| Compound | System | Functional | Remark | Result |
|---|---|---|---|---|
| N vacancy near the Si₃N₄/polar-GaN interfaces | 3.7 Å into the amorphous Si3N4 from interface 1, the Ga face, (0001), of GaN against Si3N4, at a site bonded to 3 Si | HSE06 hybrid DFT | one site in one model; a metastable level; the defect moves or rebonds away from this site; includes a wider rearrangement of the stack; not converged with the cell's size; this method missed its lab check | optical (vertical) defect level for charge 0 → -1, referenced to the valence band edge of GaN 3.28 eV; Franck-Condon relaxation energy in charge state -1 after the vertical transition from 0 1.10 eV; optical (vertical) defect level for charge -1 → 0, referenced to the valence band edge of GaN 1.18 eV; Franck-Condon relaxation energy in charge state 0 after the vertical transition from -1 1.00 eV; ΔQ = (Σ mi ΔR_i²)^½ between charge states 0 and -1 3.0 amu^½ Å |
| vacant N site close to the coherent, pseudomorphic Al₀.₂₅Ga₀.₇₅N/GaN(0001) interface | 1.6 Å into the GaN from interface 1, the Ga face, (0001), of GaN against Al0.25Ga0.75N, at a site bonded to 4 Ga | HSE06 hybrid DFT | one site in one model; this method missed its lab check | optical (vertical) defect level for charge +1 → 0, referenced to the valence band edge of GaN 3.73 eV; Franck-Condon relaxation energy in charge state 0 after the vertical transition from +1 0.65 eV; optical (vertical) defect level for charge 0 → +1, referenced to the valence band edge of GaN 2.26 eV; Franck-Condon relaxation energy in charge state +1 after the vertical transition from 0 0.82 eV; ΔQ = (Σ mi ΔR_i²)^½ between charge states +1 and 0 3.2 amu^½ Å |
| H_i near the Al₂O₃/GaN(0001) interface | 3.5 Å into the GaN from interface 2, the N face, (000-1), of GaN against Al2O3, bonded to 1 N at charge +1, bonded to 3 Ga at charge -1 | HSE06 hybrid DFT | one site in one model; a metastable level; the H stays a proton, with its electrons on the stack's own atoms; its depth differs with its charge; this method missed its lab check; includes rebonding | optical (vertical) defect level for charge -1 → 0, referenced to the valence band edge of GaN 0.86 eV; Franck-Condon relaxation energy in charge state 0 after the vertical transition from -1 0.98 eV; ΔQ = (Σ mi ΔR_i²)^½ between charge states 0 and -1 7.0 amu^½ Å |
| nitrogen vacancy near the interface of (11̄00)-oriented GaN with SiO₂ | 6.2 Å into the GaN from interface 2, at a site bonded to 4 Ga | HSE06 hybrid DFT | one site in one model; a metastable level; this method missed its lab check | optical (vertical) defect level for charge +2 → +1, referenced to the valence band edge of GaN 1.30 eV; Franck-Condon relaxation energy in charge state +1 after the vertical transition from +2 0.95 eV; optical (vertical) defect level for charge +1 → +2, referenced to the valence band edge of GaN -0.41 eV; Franck-Condon relaxation energy in charge state +2 after the vertical transition from +1 0.76 eV; ΔQ = (Σ mi ΔR_i²)^½ between charge states +2 and +1 3.8 amu^½ Å |